Simulation summary

crystal	symmetry	method	remark	ΔH_mix relative to InGa3As4 (Amm2) and InAl3As4 (Amm2) [meV atom⁻¹]
monoclinic In2Al3Ga3As8	C2, no. 5	AM05	doubtful: it includes the strain energy of another functional's geometry	2.573